Calculated properties

monoclinic zirconium(IV) oxide [P2₁/c], (Nb_Zr–Si_Zr) defect complex by DFT-r2SCAN (remark: some electrons of Nb_Zr–Si_Zr(-2) may be the host's own) => association energy (energy released on pairing) for (Nb_Zr–Si_Zr) (q = -2) from Nb_Zr (q = -1) + Si_Zr (q = -1) 0.01 eV
4H-carborundum [P6₃mc], (Nᵢ–Oᵢ) defect complex by DFT-HSE06 (remark: N_i–O_i can rearrange into a lower defect; the host may rearrange around N_i–O_i(+1); N_i can rearrange into a lower defect) => association energy (energy released on pairing) for Fermi energy at mid-gap 1.54 eV
wurtzite gallium mononitride [P6₃mc], (C_Ga–C_Ga) defect complex by DFT-HSE06 => association energy (energy released on pairing) for Fermi energy at the valence band edge 0.80 eV, association energy (energy released on pairing) for Fermi energy at mid-gap 0.90 eV, association energy (energy released on pairing) for Fermi energy at the conduction band edge 2.66 eV, association energy (energy released on pairing) for neutral pair from neutral constituents 2.17 eV
alpha-aluminum(III) oxide, (C_Al–V_O) defect complex by PBE0 (remark: C_Al–v_O(-4) can rearrange into a lower defect; C_Al–v_O(-4) may not be converged; C_Al–v_O can rearrange into a lower defect; the host may rearrange around C_Al–v_O(-4); the host may rearrange around C_Al(-3)) => association energy (energy released on pairing) for (C_Al–V_O) (q = -4) from C_Al (q = -3) + V_O (q = -1) 2.17 eV
zincblende gallium monoarsenide [F4̄3m], (Cu_Ga–Hᵢ) defect complex by DFT-r2SCAN => association energy (energy released on pairing) for (Cu_Ga–Hᵢ) (q = 0) from Cu_Ga (q = -1) + Hᵢ (q = +1) 1.03 eV, association energy (energy released on pairing) for (Cu_Ga–Hᵢ) (q = -1) from Cu_Ga (q = -2) + Hᵢ (q = +1) 1.33 eV
C [Fd-3m], vacancy of C next to interstitial H by DFT-HSE06 (remark: v_C–H_i(-3) may not be converged) => association energy (energy released on pairing) for Fermi energy at the conduction band edge 5.03 eV
β-Ga2O3 [C2/m], F on O's site next to interstitial O by PBE0 (remark: F_O–O_i(-1) has rearranged away from the named sites) => association energy (energy released on pairing) for (F_O–Oᵢ) (q = -1) from F_O (q = +1) + Oᵢ (q = -2) 2.86 eV
monoclinic hafnium(IV) oxide, (Sc_Hf–Sc_Hf) defect complex by DFT-HSE06 (remark: the host may rearrange around Sc_Hf–Sc_Hf(+2); the host may rearrange around Sc_Hf(+1)) => association energy (energy released on pairing) for Fermi level at the host's own trapped hole's level 1.36 eV
diamond cubic elemental silicon [Fd3̄m], (Bi_Si–Bi_Si) defect complex by DFT-HSE06 => association energy (energy released on pairing) for Fermi energy at the valence band edge -0.45 eV, association energy (energy released on pairing) for Fermi energy at mid-gap -0.45 eV, association energy (energy released on pairing) for Fermi energy at the conduction band edge 0.14 eV, association energy (energy released on pairing) for neutral pair from neutral constituents 0.14 eV
indium gallium zinc oxide (InGaZnO₄) [P2/m], (Si_Ga–V_In) defect complex, ordered alloy by DFT-r2SCAN (remark: Si_Ga–v_In(+1) can rearrange into a lower defect; the host may rearrange around Si_Ga–v_In(+1); Si_Ga–v_In can rearrange into a lower defect; the host may rearrange around v_In(0)) => association energy (energy released on pairing) for (Si_Ga–V_In) (q = +1) from Si_Ga (q = +1) + V_In (q = 0) 0.33 eV
bixbyite In2O3 [Ia-3], C on O's site next to a vacancy of O by PBE0 (remark: C_O–v_O(+6) may not be converged; the host may rearrange around C_O(+4)) => association energy (energy released on pairing) for (C_O–V_O) (q = +6) from C_O (q = +4) + V_O (q = +2) -1.61 eV
ordered Hf₀.₅Zr₀.₅O₂ [Pc], (Ta_Hf–V_Hf) defect complex, ordered alloy by DFT-HSE06 (remark: v_Hf can rearrange into a lower defect) => association energy (energy released on pairing) for (Ta_Hf–V_Hf) (q = -1) from Ta_Hf (q = +1) + V_Hf (q = -2) 0.55 eV, association energy (energy released on pairing) for (Ta_Hf–V_Hf) (q = -3) from Ta_Hf (q = +1) + V_Hf (q = -4) 0.83 eV